Simulation summary

We ran r²SCAN+SOC on AlZr<sub>4</sub>C<sub>2</sub>Sb (11-20) in P-6m2 (film 8.3 angstroms in thickness) and found that its workfunction is 3.38 eV.

We ran r²SCAN+SOC on Pd9In2Sb in P4/mmm and found that its density of states within about 0.4 eV of the Fermi energy is 0.557 states/eV per atom.

When a neutral Ba vacancy in BaAl2Sn2 in P4/nmm (30-atom cell) is calculated with DFT-HSE06, the density of states within about 0.4 eV of the Fermi energy is 0.282 states/eV per atom.

We ran r²SCAN+SOC on a neutral palladium-site vacancy (VPd) (site 3 of 3) in Pd<sub>4</sub>ScLa<sub>2</sub>Si<sub>3</sub> in P-4m2 (30-atom supercell, referenced to the pure elements) (remark: doubtful: it includes the strain energy of another functional's geometry) and found that its formation energy E<sub>f</sub> is 2.18 eV.

We ran TM on a neutral nitrogen-site vacancy (VN) (next to 2 Ge and 1 Si) in ordered Sn<sub>0.5</sub>Ge<sub>2</sub>Si<sub>0.5</sub>N<sub>4</sub> in I-4 (supercell of 28 atoms) and found that its calculated largest E<sub>g</sub> near the Fermi energy is 0.902 eV and its calculated energy gap between occupied and unoccupied states is 0.017 eV.

We ran r²SCAN+rVV10 on the (010) surface of ZrCuGa in Pnma (4.1 Å film) and found that its workfunction is 4.45 eV.

When a neutral cesium-site vacancy (VCs) (next to 6 H) in Cs<sub>3</sub>H<sub>2</sub>Br in P-3m1 (24-atom supercell, referenced to the pure elements) is calculated with SevenNet-0 (machine-learned potential), the formation energy E<sub>f</sub> is 1.81 eV.

We ran r²SCANh on gallium-site aluminum (AlGa) (site 1 of 2) in GaInScN<sub>3</sub> in C2/m (1 in every 4 substituted) and found that its calculated largest E<sub>g</sub> near the Fermi energy is 2.753 eV and its calculated energy gap between occupied and unoccupied states is 2.753 eV.

When GaAl<sub>3</sub>CoRuSc<sub>3</sub> in P-6 is calculated with MACE-MPA-0 (machine-learned potential), the E<sub>form</sub> is -0.62 eV atom⁻¹.

We ran DFT-HSE06 on Hg2Zn2Se3Te in R3m and found that its calculated energy gap between occupied and unoccupied states is 0.031 eV.

We ran DFT-PBEsol on alpha-VSr<sub>2</sub>O<sub>4</sub> (001) in I4/mmm (film 18.9 angstroms in thickness) (remark: doubtful) and found that its surface energy per unit area is 0.69 J/m^2.

When C substituting for B in LaMn2BSi2 in P4/mmm (1 in 4) is calculated with DFT-HSE06 (remark: doubtful: the cells may be in different spin or electronic states, so their differences needn't come from the stated change), the spin polarization around the Fermi energy is -5.95 %, the total spin moment per cell is 21.8 μ_B and the largest on-site spin moment is 2.931 μ_B.

We ran vdW-DF3-opt2 on arsenic-site germanium (GeAs) in Ni<sub>5</sub>SiAs in P4/mmm (1 in every 4 substituted) and found that its density of states within about 0.4 eV of the Fermi energy is 0.477 states/eV per atom.

When CuAsSe<sub>2</sub> (100) in Pna2<sub>1</sub> (film 11.4 angstroms in thickness) is calculated with DFT-r2SCAN (remark: doubtful: the cell's symmetry or starting geometry may have kept it from a lower structure), the electron affinity is 4.50 eV.

When cobalt-site iridium (IrCo) in cubic Laves phase Co<sub>2</sub>Ta (1 in every 16 substituted) is calculated with PBEsol+DMFT, the largest screened d-shell local moment in the paramagnetic phase is 0.300 μ_B and the maximum short-time (τ = 0) d-shell moment is 1.508 μ_B.

We ran EAM (force field) on Mo<sub>5</sub>Ta<sub>3</sub> in I4mm and found that its bulk modulus B is 237 GPa.